Simulation summary

When LiMg3GaO5 (Cm) is calculated with HSE06 hybrid DFT, the magnetic moment per atom is 0.00 μB per atom.
When BAsO3 (Cc) is calculated with r2SCAN meta-GGA, the density ρ is 3.12 g/cm3 and the cohesive energy is 5.39 eV atom⁻¹.
When NaCuIn2S4 (I-4) is calculated with r2SCAN meta-GGA, the enthalpy of formation is -0.82 eV atom⁻¹.
We ran time-dependent r2SCAN on orthorhombic HCl and found that its position of the main maximum of −Im(1/ε) in TD-DFT is 21.6 eV.